## Ge3SnSi2N8 (Pm)
optB86b-vdW results
remark: doubtful: it includes the strain energy of another functional's geometry
mixing energy relative to Ge3Si3N8 and Ge3Sn3N8 in the P-6 structure: 58.79 meV/atom